Computed values

We ran PBE on K2NiO2 [Immm] and found that its magnetization M is 0.00 Bohr magnetons per atom.

We ran r2SCAN on Cu₂KP₄ [I4/mmm] and found that its magnetization M is 0.00 Bohr magnetons per atom.

When Bi₂Au₃K₂Cs [R3̄m] is calculated with r²SCAN+rVV10, the magnetization M is 0.00 Bohr magnetons per atom.

When Al₃Ni₂Ce [P6/mmm] is calculated with PBE, the magnetization M is 0.00 Bohr magnetons per atom.

We ran r²SCAN+U on U₃Ag₄O₁₁ [P4/mmm] and found that its magnetization M is 0.00 Bohr magnetons per atom.

When RbB₂O₃F [P321] is calculated with r2SCAN, the magnetization M is 0.00 Bohr magnetons per atom.

We ran r2SCAN on Au₂Pd₃Rb₈O₆ [Pmmm] and found that its magnetization M is 0.00 Bohr magnetons per atom.

When cesium hexabromopalladate [P6₃mc] is calculated with HSEsol, the magnetization M is 0.00 Bohr magnetons per atom.

When AuNa₂P [Cmcm] is calculated with r2SCAN, the magnetization M is 0.00 Bohr magnetons per atom.

We ran PBE on SrSiN₂ [P2₁/c] and found that its magnetization M is 0.00 Bohr magnetons per atom.

When Sn₃TiCa₄O₁₂ [R3] is calculated with HSE06, the magnetization M is 0.00 Bohr magnetons per atom.

We ran r²SCAN+rVV10 on ordered CsAuBr₀.₅Cl₂.₅ [Cmmm] and found that its magnetization M is 0.00 Bohr magnetons per atom.

We ran HSE06 on tungsten trifluoride [R3̄c] and found that its magnetization M is 0.00 Bohr magnetons per atom.

We ran PBE on Gd2Mn2Cl [R-3m] and found that its magnetization M is 2.91 Bohr magnetons per atom.

When In₂AgLiS₄ [Pc] is calculated with r²SCAN+rVV10, the magnetization M is 0.00 Bohr magnetons per atom.

When Ba2Ce2O5 [Pbam] is calculated with r²SCAN+U (remark: the magnetic order is undecided), the magnetization M is 0.00 Bohr magnetons per atom.

We ran PBE on BaCuN [C2/c] and found that its magnetization M is 0.00 Bohr magnetons per atom.

When AuLuSe₂ [Pnnm] is calculated with r²SCAN+rVV10, the magnetization M is 0.00 Bohr magnetons per atom.

When ErCrO3 [Pnma] is calculated with PBE (remark: 4f moments left out), the magnetization M is 0.00 Bohr magnetons per atom.

When Sc₂Mn₂O₇ [Fd3̄m] is calculated with r2SCAN (remark: the magnetic order is undecided), the magnetization M is 0.55 Bohr magnetons per atom.

We ran r²SCAN+D4 on GaSe₃S₃Br₃ [P1̄] and found that its magnetization M is 0.00 Bohr magnetons per atom.

In experiments on GaFeCoO4 (spinel, Fd-3m), the saturation moment per atom is 0.55 μB (slowly cooled). We ran r²SCAN+U on GaFeCoO₄ [P4₁22] (remark: the magnetic order is undecided) and found that its magnetization M is 1.14 Bohr magnetons per atom.

When Li2LaBO4 [I-42m] is calculated with r2SCAN, the magnetization M is 0.00 Bohr magnetons per atom.

We ran r²SCAN+rVV10 on BiBa₄Br₅ [P2/m] and found that its magnetization M is 0.00 Bohr magnetons per atom.